compound  symmetry  method  minimum Fe–Si interatomic distance [angstrom]  minimum Fe–Fe interatomic distance [angstrom]  minimum Y–Si interatomic distance [angstrom]
Fe3YSi2  P63/mmc, #194  DFT-r2SCAN  2.33  2.47  2.98